tetragonal Sr4CaO5 [I4/m] by DFT-HSE06 → theoretical energy gap 4.88 eV
tetragonal Ta2Pd [I4/mmm] by DFT-r2SCAN → lowest optical-branch frequency at the BZ center (negative for an imaginary mode) 94.75 cm^-1
Ge6Se5Te [C2/m] by DFT-PBEsol → G_Hill 46.60 GPa, Young's modulus E in the Hill approximation 112.5 GPa, ν_VRH 0.207, speed of sound (longitudinal, polycrystalline) 4.595 km/s, polycrystalline transverse sound velocity 2.793 km/s, Debye temperature from elastic constants 326.9 K
Ta2Si [I4/mcm] by MACE-MPA-0 (machine-learned potential) → lowest optical-branch frequency at the BZ center (negative for an imaginary mode) 89.27 cm^-1
orthorhombic NiAu2Ga [Pmmm] by DFT-r2SCAN (remark: without LO-TO splitting) → maximum zone-center phonon frequency (no LO-TO splitting) 181 cm^-1
BaCaIn2Al2Te8 [P422], -2% biaxial strain in the (001) plane by DFT-PBEsol → lowest optical-branch frequency at the BZ center (negative for an imaginary mode) 38.70 cm^-1
LaPt2Al2 [I4/mmm] by DFT-r2SCAN → phonon-limited in-plane resistivity ρ_ab at 300 K 17.85 μΩ-cm, phonon-induced electrical resistivity in the c direction at 300 K 46.75 μΩ-cm, electron-phonon coupling constant λ 0.675, electronic mean free path at T = 300 K 4.888 nm
triclinic Ag2Pd2AuSn [P1] by PET-OMat-S (machine-learned potential) → bulk modulus B 113 GPa
orthorhombic Zr2NbIr [Ama2] by DFT-HSE06 → D(E) averaged from about 0.2 eV below to about 0.2 eV above E_F 0.771 states/eV per atom
tetragonal NiGa2Se4 [I-4] by PET-OMat-S (machine-learned potential) → atomic volume 24.1 Å³/atom
Cd2ScPd2 [C2/m] by MACE-MPA-0 (machine-learned potential) (remark: doubtful) → lowest optical-branch frequency at the BZ center (negative for an imaginary mode) 61.70 cm^-1
tetragonal ZrTi2AlB [P4/mmm] by PET-MAD-S 1.6 (machine-learned potential) → lowest optical-branch frequency at the BZ center (negative for an imaginary mode) 152.6 cm^-1
triclinic GaCl2I [P-1], at 2 gigapascals by MACE-MPA-0+D3(BJ) (machine-learned potential) → atomic volume 28.0 Å³/atom
Mg2Cd4TeSSe4 [C2/m] by DFT-PBEsol → lowest optical-branch frequency at the BZ center (negative for an imaginary mode) -39.82 cm^-1
MgTiF6 [Fm-3m], on the lattice of MgZrF6 by DFT-r2SCAN → theoretical energy gap 4.95 eV
tetragonal CaPb4Se4S [I4/m] by HISS → theoretical energy gap 1.63 eV
monoclinic Ca3Mg3N4 [C2] by MACE-MPA-0+D3(BJ) (machine-learned potential) → highest phonon frequency at q = 0 for the cell used in the calculation 509.1 cm^-1
orthorhombic La4Pt2Cu5Ag [Fmm2] by PET-OMat-S (machine-learned potential) → G_Hill 16.27 GPa, Young's modulus E in the Hill approximation 45.46 GPa, highest phonon frequency at q = 0 for the cell used in the calculation 200.9 cm^-1, ν_VRH 0.397, speed of sound (longitudinal, polycrystalline) 3.317 km/s, polycrystalline transverse sound velocity 1.372 km/s
tetragonal Zn2GeTe4 [I-42m], uniaxial [100] strain of +1.5% by MACE-MPA-0+D3(BJ) (machine-learned potential) → lowest optical-branch frequency at the BZ center (negative for an imaginary mode) 51.84 cm^-1
tetragonal CoIn4 [I4/mmm] by LDA (VWN) → D(E) averaged from about 0.4 eV below to about 0.4 eV above E_F 0.780 states/eV per atom
chalcopyrite LiInS2 [I-42d] by DFT-r2SCAN → hole eff. mass (directional harmonic avg.) 0.704 m0
TaS [P63/mmc] by SevenNet-0 (machine-learned potential) → enthalpy of formation -0.73 eV atom⁻¹
tetradymite (Bi2Te2S), [11-20]–[0001] shear strain: +3.6% by r2SCAN+rVV10 (remark: without LO-TO splitting) → maximum zone-center phonon frequency (no LO-TO splitting) 204 cm^-1
trigonal Zr2S3Te [P3m1], -0.5% isotropic strain within the (0001) plane by rVV10 (remark: without LO-TO splitting) → maximum zone-center phonon frequency (no LO-TO splitting) 318 cm^-1